| Compound | Space group | System | Method | Remark | Weakest principal component of the ¹H hyperfine interaction [MHz] | ¹H principal hyperfine coupling constant (intermediate in magnitude) [MHz] | ¹H A-tensor principal component of greatest magnitude [MHz] |
|---|---|---|---|---|---|---|---|
| monoclinic HfO2 | P21/c | F on O's site next to interstitial H, charge -1, spin 1/2, on the O site with 3 Hf at a mean 2.08 Å, about C1 symmetry, nucleus: H with 2 Hf at 2.00 to 2.05 Å, 1 F at 2.14 Å and 3 O at 2.20 to 2.25 Å, part of the defect, 3.11 Å from the atom with the most spin | HSE06 | this charge is never the stable one | -1.06 | -1.34 | 1.61 |
| quartz (SiO2) | No. 154 | interstitial H atom (H(i)), charge 0, spin 1/2, about C2 symmetry, nucleus: H with 6 O at 2.31 to 2.42 Å and 2 Si at 2.47 Å, part of the defect and with the most spin | HSE06 | this charge is never the stable one | 1445 | 1447 | 1453 |
| m-ZrO2 | - | interstitial H atom paired with O-site N (H(i)–N(O)), charge -1, spin 1/2, on the O site with 3 Zr at a mean 2.09 Å, about C1 symmetry, nucleus: H with 1 N at 1.03 Å and 2 Zr at 2.41 to 2.49 Å, part of the defect, 2.41 Å from the atom with the most spin | HSE06 | this charge is never the stable one | 3.75 | 4.31 | 10.4 |
| Si | - | interstitial H atom paired with a substitutional Pd dopant (H(i)–Pd(Si)), charge 0, spin 1/2, about C1 symmetry, nucleus: H with 1 Pd at 1.66 Å and 1 Si at 1.70 Å, part of the defect, 2.57 Å from the atom with the most spin | HSE06 | - | -13.6 | -18.8 | -25.0 |